LaAlO$_{3}$ (perovskite), (001) film, +3% epitaxial strain, Imma phase | r²SCAN+rVV10 (remark: not checked against measurements) | mean La–X distance (X = bonded atom) 2.664 Å | minimum La bond distance d$_{min}$ 2.499 Å | La-site ECoN 10.9 | max. La displacement from ideal site 0.00 Å | mean Al–X distance (X = bonded atom) 1.919 Å | minimum Al bond distance d$_{min}$ 1.865 Å
LaLuO$_{3}$ (perovskite), (001)-oriented film under 0% biaxial strain, Pnma phase | r²SCAN+rVV10 (remark: not checked against measurements) | mean La–X distance (X = bonded atom) 2.485 Å | minimum La bond distance d$_{min}$ 2.366 Å | La-site ECoN 5.8 | max. La displacement from ideal site 0.30 Å | mean Lu–X distance (X = bonded atom) 2.188 Å | minimum Lu bond distance d$_{min}$ 2.176 Å
LaScO$_{3}$ (perovskite), (001)-oriented film under +2% biaxial strain, space group P21/m | r²SCAN+rVV10 (remark: not checked against measurements) | mean La–X distance (X = bonded atom) 2.526 Å | minimum La bond distance d$_{min}$ 2.386 Å | La-site ECoN 6.4 | max. La displacement from ideal site 0.27 Å | mean Sc–X distance (X = bonded atom) 2.116 Å | minimum Sc bond distance d$_{min}$ 2.071 Å